Simulation summary

crystal & space group & case & method & remark & result \\
\hline
interstitially incorporated Ni in amorphous Al$_{3}$O$_{3}$N & - & charge +3 e, most stable site in each amorphous cell, cell-averaged & r2SCAN & this method missed its lab check; a learned potential made the glass & distance from Ni to its nearest atom 1.89 Å \\
interstitially incorporated Ni in amorphous In$_{2}$O$_{3}$ & - & charge +3 e, most stable site in each amorphous cell, cell-averaged & r2SCAN & this method missed its lab check; a learned potential made the glass & distance from Ni to its nearest atom 1.83 Å \\
Si & Fd-3m & nickel interstitial at the 90° Shockley partial, Burgers vector 1/6⟨112⟩, line along ⟨110⟩, glide plane (111), core structure: glide set, with the single-period reconstruction, one defect per 15.4 Å of line & r2SCAN & - & distance from Ni to its nearest atom (at the core, charge 0) 2.22 Å; Löwdin charge of Ni (at the core, charge 0) 0.51 e; distance of its best site from the core's centre (charge 0) 2.2 Å; excess Voronoi volume of its best site in the clean core (charge 0) 2.7 % \\